Compound; System; Functional; Remark; log10 k_des(200 °C) in s⁻¹; log10 k_des(300 °C) in s⁻¹; log10 k_des(400 °C) in s⁻¹
CH₃* on TiSi₂(131) (C54 phase, Si/Ti termination, cell with a < b < c); -; detailed balance with unit sticking on RPBE//rev-vdW-DF2; the same calculation in rev-vdW-DF2 missed its lab check on binding energies; -1.4; 1.7; 3.9
RuO₃_ads on ruthenium (101̄5); -; detailed balance with unit sticking on rev-vdW-DF2; this method missed its lab check on binding energies; -48.8; -37.1; -28.9
Rh(acac)(CO)₂ on Rh(111); acac: acetylacetonate; detailed balance with unit sticking on r2SCAN+rVV10//rev-vdW-DF2; "the same calculation in rev-vdW-DF2 missed its lab check on binding energies; the slab's lower magnetic state isn't used"; -22.5; -15.2; -10.1
Si-terminated PtSi(011) slab (axes b < a < c) carrying adsorbed CH₃F; -; detailed balance with unit sticking on optB88-vdW//rev-vdW-DF2; the same calculation in rev-vdW-DF2 missed its lab check on binding energies; 11.6; 11.9; 12.0